α-cristobalite SiO₂(101) surface with 4.9 single silanol groups per nm², surface O atom (bonded to H and Si, and to Hf of the adsorbate; donating an H bond to O; level with the adsorbate-free surface's top heavy atom) beside the adsorbed product of the step O-HfBr3* + H2S → O-HfBr2(SH)* + HBr (earlier: HfBr4 binds at O-H and loses Br as HBr), coverage 0.61 per nm²
functional: PBEsol ΔSCF on r2SCAN+rVV10 geometries
remark: its lab check passed, but had no case like this; the product may have lower forms
core-level O 1s binding energy (from the vacuum level of the adsorbate-free surface, calibrated to one measured line): 539.31 eV
core-level O 1s binding-energy shift (relative to the substrate's own line): 1.37 eV

TiCl₂(OH)⁺ + Cl + 2e⁻ channel in electron ionization of gaseous TiCl₃(OH)
functional: r2SCAN-D4//ωB97X-D3(BJ)
remark: not checked against measurements
thermochemical threshold energy at 0 K: 12.44 eV